Simulation summary

crystal	symmetry	system	method	result
cubic chromium manganese iron silicide (CrMnFeSi)	F4̄3m	-	DFT (r2SCAN)	site moments (Cr) 1.49 μB; site moments (Mn) -0.96 μB; site moments (Fe) 0.45 μB
La4AsSeS2	P2/m	-	r²SCAN+rVV10	plasma frequency 3.85 eV; rms Fermi velocity 5.92 ×10⁵ m/s; resistivity times mean free path 20.5 ×10⁻¹⁶ Ω m²; lowest plasma frequency 3.62 eV; highest plasma frequency 3.97 eV; resistivity times mean free path along best axis 19.5 ×10⁻¹⁶ Ω m²
trigonal rubidium potassium niobium bromide (RbKNbBr₆)	P3̄1c	-	r²SCAN+rVV10 shifted to the HSE06 gap	refractive index at long wavelengths 1.85; electronic permittivity 3.42; refractive index at 589 nm 1.85; birefringence at long wavelengths 0.028; birefringence at 589 nm 0.072; onset of direct absorption at 1 per μm 1.62 eV
Sr3In2O6	I4/mmm	-	DFT (r2SCAN)	bulk modulus 106 GPa
monoclinic Pb₆Se₅S	C2/m	-	r²SCAN+rVV10	mean Bader charge (Pb) 0.96 e; mean Bader charge (Se) -0.95 e; mean Bader charge (S) -1.05 e
monoclinic ordered Ba₀.₅Sr₁.₅Cu	C2/m	-	r²SCAN+rVV10	shear modulus 9.8 GPa; Young's modulus 24.2 GPa; Poisson ratio 0.23; density 3.71 g/cm³; hydrostatic bulk modulus 14.4 GPa; universal anisotropy index 0.55
Cs4RbK3Br8	R-3m	-	r²SCAN+rVV10	electrons per atom (filled shells, Cs 5p) 6.0; band centre from the valence band top (filled shells, Cs 5p) -6.35 eV; electrons per atom (filled shells, Rb 4p) 6.0; band centre from the valence band top (filled shells, Rb 4p) -8.59 eV; electrons per atom (filled shells, K 3p) 6.0; band centre from the valence band top (filled shells, K 3p) -11.47 eV
Ti5TaIr2	P-4m2	-	DFT (r2SCAN)	states at the Fermi level per eV per atom of its element (Ti 3d) 0.91; states at the Fermi level per eV per atom of its element (Ta 5d) 0.73; states at the Fermi level per eV per atom of its element (Ir 5d) 0.31
monoclinic Mg₂MoO₄(SeO₃)	P2₁	-	DFT (r2SCAN)	energy of formation -2.17 eV/atom
BaAgScSeS2	Cmcm	-	r²SCAN shifted to the HSE06 gap	refractive index at 589 nm (along a) 2.95; refractive index at 589 nm (along b) 2.70; refractive index at 589 nm (along c) 2.91
orthorhombic Sc₆Mg₂Fe intermetallic	Amm2	-	DFT (r2SCAN)	field gradient Vzz (Mg) 1.38 ×10²¹ V/m²; field gradient's asymmetry (Mg) 0.45; quadrupole coupling size (Mg) 6.64 MHz; highest NQR line (Mg) 1.92 MHz; field gradient Vzz (Fe) -2.04 ×10²¹ V/m²; field gradient's asymmetry (Fe) 0.14
orthorhombic calcium iridium silicide (Ca₂IrSi₃)	Fmmm	Mössbauer signal from 193Ir nuclei	DFT (r2SCAN)	isomer shift against Ir metal (Ir) 0.86 mm/s
cubic copper magnesium chromium oxide (Cu₃MgCr₄O₁₂)	Im3̄	-	r²SCAN+U	largest spin moment within a sphere 2.06 μB; best other order less best altermagnet -11 meV per magnetic atom
orthorhombic MnZn₅ intermetallic	Cmmm	-	DFT (r2SCAN)	volume 13.9 Å³/atom
hexagonal niobium silicide (Nb₅Si₄)	P6₃/mcm	-	DFT (r2SCAN)	interband ε2 (0.5 eV) 82; interband ε2 (0.75 eV) 57; interband ε2 (1 eV) 40; interband ε2 (1.25 eV) 40; interband ε2 (1.5 eV) 30; interband ε2 (2 eV) 19
monoclinic CsAs₂Te	P2₁/m	-	r²SCAN+rVV10	energy above hull 0.0 meV/atom; cohesive energy 2.92 eV/atom; density 4.73 g/cm³; formation energy with spin-orbit coupling -0.573 eV/atom